{"formula": "Al3As6BGa2", "sg": "Cm, no. 8", "xc": "PBEsol", "calculated band gap [eV]": 0.47}
{"formula": "scandium tin oxide (Sc2Sn2O7)", "sg": "Fd-3m, no. 227", "xc": "rigid-ion Morse (force field)", "shear modulus (Hill average) [GPa]": 95.86, "Young's modulus (Hill average) [GPa]": 239.0, "elastic constant C11 [GPa]": 342.9, "elastic constant C12 [GPa]": 64.50, "elastic constant C44 [GPa]": 74.38, "Poisson's ratio (Hill average)": 0.247}
{"formula": "C34H20F4O2", "sg": "P-1, no. 2", "case": "at 6 GPa", "xc": "PBEsol+D3(BJ)", "calculated smallest direct gap [eV]": 0.899}
{"formula": "As2HgP2Zn", "sg": "C2, no. 5", "case": "C2 order with 50% unlike pairs", "xc": "HSE06", "remark": "doubtful", "calculated band gap [eV]": 0.25}